{"formula": "gas-phase reaction WOBr → WO + Br", "xc": "a collision-limit estimate on PBE0-D3(BJ) with Lindemann falloff", "remark": "not checked against measurements; spin-orbit coupling is treated only roughly; a ground state's spin is unsure", "log10 of the upper limit to the rate constant in s⁻¹ at 300 °C in 100 Pa of N2": -26.5}